Simulation summary

When a Fe-for-C substitution in beta-CSi (Q = +2 e, N$_{unpaired}$ = 2, Fe shifted off the lattice site (quasi-interstitial with adjacent vacancy), free-carrier scattering omitted, N$_{defect}$ = 1 x 10^20 cm^-3) is calculated with HSE06 (partly with r2SCAN force constants) + T-matrix and Boltzmann transport (remark: the same calculation in r2SCAN missed its lab check on dopants that give free carriers; leaves out scattering by the defect's spin or reorientation; from a small supercell, whose images affect the defect strongly), the mean rate of pure mass-difference scattering of phonons by defects at 2 THz is 0.18 ns⁻¹, the mean rate of pure mass-difference scattering of phonons by defects at 3 THz is 1.1 ns⁻¹, the mean rate of pure mass-difference scattering of phonons by defects at 4 THz is 4.6 ns⁻¹, the mean rate of pure mass-difference scattering of phonons by defects at 6 THz is 60 ns⁻¹, the mean rate of pure mass-difference scattering of phonons by defects at 8 THz is 120 ns⁻¹ and the mean rate of pure mass-difference scattering of phonons by defects at 12 THz is 45 ns⁻¹. We ran PBEsol (partly with r2SCAN force constants) + T-matrix and Boltzmann transport on a Ca-for-Si substitution in beta-N$_{4}$Si$_{3}$ (P6$_{3}$/m) (q = -2, defect density 1×10²⁰ cm⁻³, without phonon-carrier scattering) (remark: the same calculation in r2SCAN missed its lab check on dopants that give free carriers; this method makes the pure crystal's conductivity far too high) and found that its mean rate of pure mass-difference scattering of phonons by defects at 2 THz is 0.030 ns⁻¹, its mean rate of pure mass-difference scattering of phonons by defects at 3 THz is 0.19 ns⁻¹, its mean rate of pure mass-difference scattering of phonons by defects at 4 THz is 0.50 ns⁻¹, its mean rate of pure mass-difference scattering of phonons by defects at 6 THz is 4.5 ns⁻¹, its mean rate of pure mass-difference scattering of phonons by defects at 8 THz is 9.9 ns⁻¹ and its mean rate of pure mass-difference scattering of phonons by defects at 12 THz is 11 ns⁻¹. We ran HSE06 (partly with r2SCAN force constants) + T-matrix and Boltzmann transport on Mo on C's site in C (Fd-3m) (neutral, 2 unpaired electrons, 1e20 defects/cm³) (remark: the same calculation in r2SCAN missed its lab check; leaves out scattering by the defect's spin or reorientation; from a small supercell, whose images affect the defect strongly) and found that its mean rate of pure mass-difference scattering of phonons by defects at 4 THz is 3.1 ns⁻¹, its mean rate of pure mass-difference scattering of phonons by defects at 6 THz is 35 ns⁻¹, its mean rate of pure mass-difference scattering of phonons by defects at 8 THz is 540 ns⁻¹, its mean rate of pure mass-difference scattering of phonons by defects at 12 THz is 150 ns⁻¹, its mean rate of pure mass-difference scattering of phonons by defects at 16 THz is 67 ns⁻¹ and its mean rate of pure mass-difference scattering of phonons by defects at 24 THz is 75 ns⁻¹. When a Zn-for-Ga substitution in beta-Ga$_{2}$O$_{3}$ (C2/m) (q = -1 defects at 1x10^20 cm^-3 on fourfold (tetrahedral) Ga sites, ignoring scattering from mobile carriers) is calculated with HSE06 (partly with r2SCAN force constants) + T-matrix and Boltzmann transport (remark: the same calculation in r2SCAN missed its lab check on dopants that give free carriers), the mean rate of pure mass-difference scattering of phonons by defects at 1.5 THz is 0.0016 ns⁻¹, the mean rate of pure mass-difference scattering of phonons by defects at 2 THz is 0.0065 ns⁻¹, the mean rate of pure mass-difference scattering of phonons by defects at 3 THz is 0.037 ns⁻¹, the mean rate of pure mass-difference scattering of phonons by defects at 4 THz is 0.24 ns⁻¹ and the mean rate of pure mass-difference scattering of phonons by defects at 6 THz is 0.50 ns⁻¹. We ran r2SCAN + T-matrix and Boltzmann transport on Na on Al's site in wurtzite AlN (P63mc) (charge -2, no free-carrier scattering, 1e20 defects/cm³) (remark: this method missed its lab check on dopants that give free carriers) and found that its mean rate of pure mass-difference scattering of phonons by defects at 2 THz is 0.0025 ns⁻¹, its mean rate of pure mass-difference scattering of phonons by defects at 3 THz is 0.013 ns⁻¹, its mean rate of pure mass-difference scattering of phonons by defects at 4 THz is 0.042 ns⁻¹, its mean rate of pure mass-difference scattering of phonons by defects at 6 THz is 0.27 ns⁻¹, its mean rate of pure mass-difference scattering of phonons by defects at 8 THz is 2.0 ns⁻¹ and its mean rate of pure mass-difference scattering of phonons by defects at 12 THz is 4.2 ns⁻¹. When Fe on In's site in ZnInGaO4 (R3m) (ordered model, charge +2, 3 unpaired electrons, no free-carrier scattering, 1e20 defects/cm³) is calculated with r2SCAN + T-matrix and Boltzmann transport (remark: this method missed its lab check on dopants that give free carriers; leaves out scattering by the defect's spin or reorientation; the change in the bonds probably reaches beyond the atoms calculated; the real, disordered material conducts heat much less well), the mean rate of pure mass-difference scattering of phonons by defects at 0.5 THz is 0.0040 ns⁻¹, the mean rate of pure mass-difference scattering of phonons by defects at 1 THz is 0.059 ns⁻¹, the mean rate of pure mass-difference scattering of phonons by defects at 1.5 THz is 0.31 ns⁻¹, the mean rate of pure mass-difference scattering of phonons by defects at 2 THz is 0.76 ns⁻¹, the mean rate of pure mass-difference scattering of phonons by defects at 3 THz is 11 ns⁻¹ and the mean rate of pure mass-difference scattering of phonons by defects at 4 THz is 15 ns⁻¹. We ran HSE06 (partly with r2SCAN force constants) + T-matrix and Boltzmann transport on a Sc-for-Al substitution in corundum (Al$_{2}$O$_{3}$) (neutral defects at 1e20 cm⁻³) (remark: the same calculation in r2SCAN missed its lab check) and found that its mean rate of pure mass-difference scattering of phonons by defects at 2 THz is 0.035 ns⁻¹, its mean rate of pure mass-difference scattering of phonons by defects at 3 THz is 0.21 ns⁻¹, its mean rate of pure mass-difference scattering of phonons by defects at 4 THz is 0.83 ns⁻¹, its mean rate of pure mass-difference scattering of phonons by defects at 6 THz is 11 ns⁻¹, its mean rate of pure mass-difference scattering of phonons by defects at 8 THz is 40 ns⁻¹ and its mean rate of pure mass-difference scattering of phonons by defects at 12 THz is 23 ns⁻¹. When a Si-for-Ga substitution in wurtzite GaN (q = +1, defect density 1×10²⁰ cm⁻³, without phonon-carrier scattering) is calculated with HSE06 (partly with r2SCAN force constants) + T-matrix and Boltzmann transport (remark: the same calculation in r2SCAN missed its lab check on dopants that give free carriers), the mean rate of pure mass-difference scattering of phonons by defects at 1 THz is 0.015 ns⁻¹, the mean rate of pure mass-difference scattering of phonons by defects at 1.5 THz is 0.075 ns⁻¹, the mean rate of pure mass-difference scattering of phonons by defects at 2 THz is 0.23 ns⁻¹, the mean rate of pure mass-difference scattering of phonons by defects at 3 THz is 1.2 ns⁻¹, the mean rate of pure mass-difference scattering of phonons by defects at 4 THz is 4.1 ns⁻¹ and the mean rate of pure mass-difference scattering of phonons by defects at 6 THz is 32 ns⁻¹. We ran HSE06 (partly with r2SCAN force constants) + T-matrix and Boltzmann transport on H on O's site in wurtzite ZnO (P63mc) (charge +1, no free-carrier scattering, 1e20 defects/cm³) (remark: the same calculation in r2SCAN missed its lab check on dopants that give free carriers; rough, as an atom is too loosely held to be harmonic) and found that its mean rate of pure mass-difference scattering of phonons by defects at 1.5 THz is 0.034 ns⁻¹, its mean rate of pure mass-difference scattering of phonons by defects at 2 THz is 0.099 ns⁻¹, its mean rate of pure mass-difference scattering of phonons by defects at 3 THz is 0.68 ns⁻¹ and its mean rate of pure mass-difference scattering of phonons by defects at 4 THz is 0.86 ns⁻¹. We ran PBEsol (partly with r2SCAN force constants) + T-matrix and Boltzmann transport on Ge on Be's site in wurtzite BeO (P63mc) (charge +2, no free-carrier scattering, 1e20 defects/cm³) (remark: the same calculation in r2SCAN missed its lab check on dopants that give free carriers) and found that its mean rate of pure mass-difference scattering of phonons by defects at 3 THz is 4.8 ns⁻¹, its mean rate of pure mass-difference scattering of phonons by defects at 4 THz is 30 ns⁻¹, its mean rate of pure mass-difference scattering of phonons by defects at 6 THz is 350 ns⁻¹, its mean rate of pure mass-difference scattering of phonons by defects at 8 THz is 87 ns⁻¹, its mean rate of pure mass-difference scattering of phonons by defects at 12 THz is 56 ns⁻¹ and its mean rate of pure mass-difference scattering of phonons by defects at 16 THz is 74 ns⁻¹. We ran HSE06 (partly with r2SCAN force constants) + T-matrix and Boltzmann transport on an O substitutional in diamond-cubic Ge (charge state -2, off-site O (interstitial–vacancy-like), free-carrier scattering neglected, defect concentration 1×10²⁰ cm⁻³) (remark: the same calculation in r2SCAN missed its lab check on dopants that give free carriers; rough, as its electronic state depends on the k-points; rough, as an atom is too loosely held to be harmonic; rough, as it relaxed to another structure than r2SCAN's; that move may be an artifact of one k-point) and found that its mean rate of pure mass-difference scattering of phonons by defects at 0.5 THz is 0.0062 ns⁻¹, its mean rate of pure mass-difference scattering of phonons by defects at 1 THz is 0.10 ns⁻¹, its mean rate of pure mass-difference scattering of phonons by defects at 1.5 THz is 0.57 ns⁻¹, its mean rate of pure mass-difference scattering of phonons by defects at 2 THz is 3.3 ns⁻¹, its mean rate of pure mass-difference scattering of phonons by defects at 3 THz is 23 ns⁻¹ and its mean rate of pure mass-difference scattering of phonons by defects at 4 THz is 40 ns⁻¹. We ran r2SCAN + T-matrix and Boltzmann transport on a C-for-B substitution in cubic BP (1 × 10²⁰ cm⁻³ neutral defects, each with 1 unpaired spin) (remark: this method missed its lab check; leaves out scattering by the defect's spin or reorientation; sensitive to a small gap between the defect's levels) and found that its mean rate of pure mass-difference scattering of phonons by defects at 1.5 THz is 5.1e-05 ns⁻¹, its mean rate of pure mass-difference scattering of phonons by defects at 2 THz is 0.00016 ns⁻¹, its mean rate of pure mass-difference scattering of phonons by defects at 3 THz is 0.00087 ns⁻¹, its mean rate of pure mass-difference scattering of phonons by defects at 4 THz is 0.0030 ns⁻¹, its mean rate of pure mass-difference scattering of phonons by defects at 6 THz is 0.022 ns⁻¹ and its mean rate of pure mass-difference scattering of phonons by defects at 8 THz is 0.097 ns⁻¹. We ran r2SCAN + T-matrix and Boltzmann transport on an Al-for-B substitution in zinc-blende AsB (neutral defects at 1e20 cm⁻³) (remark: this method missed its lab check) and found that its mean rate of pure mass-difference scattering of phonons by defects at 1.5 THz is 0.011 ns⁻¹, its mean rate of pure mass-difference scattering of phonons by defects at 2 THz is 0.036 ns⁻¹, its mean rate of pure mass-difference scattering of phonons by defects at 3 THz is 0.23 ns⁻¹, its mean rate of pure mass-difference scattering of phonons by defects at 4 THz is 1.2 ns⁻¹, its mean rate of pure mass-difference scattering of phonons by defects at 6 THz is 2.8 ns⁻¹ and its mean rate of pure mass-difference scattering of phonons by defects at 8 THz is 0.69 ns⁻¹. We ran r2SCAN + T-matrix and Boltzmann transport on a Ge-for-As substitution in ZB AsGa (q = -1, defect density 1×10²⁰ cm⁻³, without phonon-carrier scattering) (remark: this method missed its lab check on dopants that give free carriers; the change in the bonds probably reaches beyond the atoms calculated) and found that its mean rate of pure mass-difference scattering of phonons by defects at 0.5 THz is 1.2e-05 ns⁻¹, its mean rate of pure mass-difference scattering of phonons by defects at 1 THz is 0.00022 ns⁻¹, its mean rate of pure mass-difference scattering of phonons by defects at 1.5 THz is 0.0016 ns⁻¹, its mean rate of pure mass-difference scattering of phonons by defects at 2 THz is 0.011 ns⁻¹, its mean rate of pure mass-difference scattering of phonons by defects at 3 THz is 0.021 ns⁻¹ and its mean rate of pure mass-difference scattering of phonons by defects at 4 THz is 0.0079 ns⁻¹. We ran HSE06 (partly with r2SCAN force constants) + T-matrix and Boltzmann transport on a Mg-for-Al substitution in B3 AlSb (q = -1, defect density 1×10²⁰ cm⁻³, without phonon-carrier scattering) (remark: the same calculation in r2SCAN missed its lab check on dopants that give free carriers) and found that its mean rate of pure mass-difference scattering of phonons by defects at 0.5 THz is 3e-05 ns⁻¹, its mean rate of pure mass-difference scattering of phonons by defects at 1 THz is 0.00059 ns⁻¹, its mean rate of pure mass-difference scattering of phonons by defects at 1.5 THz is 0.0055 ns⁻¹, its mean rate of pure mass-difference scattering of phonons by defects at 2 THz is 0.032 ns⁻¹ and its mean rate of pure mass-difference scattering of phonons by defects at 3 THz is 0.044 ns⁻¹.